Q: What does DFT (PBEsol) give for triclinic Cd4ZnHgS6 (P1, No. 1)?
A: The calculated band gap is 0.81 eV.

Task: estimate the DFT (PBEsol) result for cubic V2GaS4 (Fd-3m, No. 227) (remark: not the ground state; doubtful: the average over energy may be far from the value at the Fermi level itself, and can even change the other way).
Answer: density of states within about 0.4 eV of the Fermi level 0.705 states/eV per atom

Task: estimate the r2SCAN+D3(BJ) result for triclinic C10H12O8 (P-1, No. 2) (remark: doubtful).
Answer: electron effective mass 5.70 electron masses

Q: What does DFT (PBEsol) give for Mn2NiGaN (P4/mmm)?
A: The elastic constant C13 is 120.1 GPa, the elastic constant C33 is 339.3 GPa, the elastic constant C44 is 65.09 GPa, the largest spin moment on one atom is 1.607 μB, the magnetocrystalline anisotropy (positive for an easy axis) is -0.002 meV/atom and the magnetocrystalline anisotropy per volume (positive for an easy axis) is -0.026 MJ/m³.